r2SCAN gives VAg (space group Pmma) a formation energy per atom of 0.4 eV/atom.
r2SCAN predicts that Mg3TiRh4 (space group R-3m) has a unit-cell edge length a of 4.365 Å, a c of 21.25 Å, a crystal density of 7.562 g/cm^3 and a mean nearest-neighbour distance of 2.624 Å.
HSE06 predicts that Pd2Cu3In (space group P-62m) has a calculated band-gap energy of 0.0 eV.
BEEF-vdW predicts that Si3C (space group R-3m) has a mean density of states in a window of roughly ±0.2 eV centred on EF of 0.127 states/eV per atom.
N12 gives AgPtAs (space group F-43m) a calculated band-gap energy of 0.0 eV.
WC gives Al3Zr (zirconium trialuminide) (space group P4/mmm) a mean density of states in a window of roughly ±0.2 eV centred on EF of 0.713 states/eV per atom and a mean Fermi speed of 4.349 10⁵ m/s.
LDA gives Zr4SnGe (space group Imma) (remark: doubtful: it includes the strain energy of another functional's geometry) a formation energy per atom of -0.6 eV/atom.
TM gives ScHfPtPd (space group F-43m) (remark: doubtful: it includes the strain energy of another functional's geometry) a formation energy per atom of -0.9 eV/atom.
LDA gives Ga3B2As5 (space group Imm2) a formation energy per atom of -0.1 eV/atom.
SevenNet-l3i5 (machine-learned potential) predicts that Li3Lu3Zn2Ag (space group P-62m) has a Debye temperature from elastic constants of 186.1 K.
MACE-MPA-0 (machine-learned potential) gives PtRhCu2 (space group Fm-3m) a formation energy per atom of 0.0 eV/atom.
HSE06 gives In5Al3N8 (space group Cm) a calculated minimum direct energy gap of 1.599 eV.